Simulation summary

r²SCAN on HSE06 geometries gives the (Be_i–Li_Ga) defect complex in wurtzite GaN (charge +1, spin 1/2, about Cs symmetry, nucleus: Ga with 4 N at 1.94 to 1.95 Å, 4.73 Å from the atom with the most spin, mean of 2 alike) an e²qQ/h for ⁶⁹Ga of -3.00 MHz and a N↑ − N↓ in the atom's Voronoi cell of 0.002 electrons.